We ran HISS on an O3 Pb2(001) slab in P21/c (7.2 Å film) and found that its conduction band minimum below the vacuum level is 4.18 eV.
We ran GGA-PBEsol on a Br6 Cr1 Mg1 Rb1(11-20) slab in P312 (10.0 Å film) and found that its conduction band minimum below the vacuum level is 5.39 eV.
We ran r2SCAN+D3(BJ) on a two-dimensional crystal of H1 Se2 V1 in R3m (5 layers) (remark: doubtful) and found that its conduction band minimum below the vacuum level is 4.49 eV.
We ran HISS on a fergusonite GdNbO4(010) slab (11.0 Å film) and found that its conduction band minimum below the vacuum level is 3.02 eV.
We ran r2SCAN+rVV10 on a Cd1 F6 Zr1(001) slab in Fm-3m (16.9 Å film) and found that its conduction band minimum below the vacuum level is 3.78 eV.
We ran GGA-PBEsol on a La2 O3(0001) slab in R-3c (7.7 Å film) and found that its conduction band minimum below the vacuum level is 0.95 eV. Experiment gives La2 O3 (P-3m1) an electron affinity of 1.9 eV.
We ran GGA-PBEsol on an As1 In3 S3(010) slab in Cm (10.1 Å film) and found that its conduction band minimum below the vacuum level is 4.54 eV.
When a two-dimensional crystal of Ga3 In1 Se3 Te1 in Cm (2 layers) is calculated with r2SCAN+D3(BJ) (remark: doubtful), the conduction band minimum below the vacuum level is 4.20 eV.
We ran HSE on the (11-20) surface of Zn4SSe3 in P3m1 (9.8 Å film) and found that its conduction band minimum below the vacuum level is 3.36 eV.
We ran HSE on the (110) surface of BaSr3S4 in P4/mmm (15.2 Å film) and found that its conduction band minimum below the vacuum level is 1.68 eV.
When a two-dimensional crystal of Ge1 S1 Sn1 Te1 in Pm (2 layers) is calculated with HISS (remark: doubtful), the conduction band minimum below the vacuum level is 4.71 eV.
When a Hg1 S3 Zn2(010) slab in Cmc21 (10.2 Å film) is calculated with GGA-PBEsol, the conduction band minimum below the vacuum level is 4.52 eV.
When a Hg1 Se3 Zn2(010) slab in Cc (12.3 Å film) is calculated with GGA-PBEsol, the conduction band minimum below the vacuum level is 4.48 eV.
When a Cl3 Co1 K1(10-10) slab in P63/mmc (17.7 Å film) is calculated with HSE, the conduction band minimum below the vacuum level is 2.66 eV.
We ran HSE12s on the (10-10) surface of MgZn2O3 in P-3m1 (7.8 Å film) and found that its conduction band minimum below the vacuum level is 4.29 eV.
We ran GGA-PBEsol on a Cu2 Ga1 In1 Se2 Te2(100) slab in C2 (14.7 Å film) and found that its conduction band minimum below the vacuum level is 3.93 eV.